Simulation summary

crystal; case; theory; remark; ΔE_ads, reactive, from the gas phase (exothermic < 0) [eV]
B2H6 on clean GaN(10-10); coverage 1.01 per nm², reacted: 1 of its B on 1 N, 1 of its H on 1 Ga, rearranged, and in the adsorbate 1 B-H bond opened; RPBE-D3//r²SCAN+rVV10; "not checked against measurements; other products may be lower"; -1.82